With vdW-DF-cx, we obtain for inverse Heusler Mn2CoSb(110) (8.3 Å film) (remark: doubtful: it includes the strain energy of another functional's geometry) a surface energy of 2.02 J/m².
Calculations on the (100) surface of La4YSn3 in I4/mcm (12.4 Å film) with HSE06 hybrid DFT yield a computed band gap of 0.00 eV.
Calculations on neutral F_i in CrSb3S8 in R-3m, rhombohedral (24-atom cell) with DFT-LDA yield a density of states within about 0.4 eV of the Fermi level of 0.417 states/eV per atom.
Calculations on neutral V_P in Ba2Ca2PBiO in I4mm, tetragonal (35-atom cell) with DD-r2SCANH (remark: doubtful) yield a net spin moment of the cell of 1 μB.